Formula, Case, Theory, Remark, Dipole moment change per cell upon adsorption (positive end outward = positive) [e Å], ΔE_ZPE of adsorption [eV], Entropy of adsorption in the harmonic approximation at 250 °C and 1 bar [J/(mol K)]
"methylated a-SiO2 slab modeling SiOCH, bearing 2.8 Si-CH3 groups and 1.4 OH groups per nm²", "aniline adsorbed, lateral cell area: 1.45 nm²", r2SCAN+rVV10, one patch of a glass that a learned potential made; the slab may have a lower form, 0.06, 0.06, -180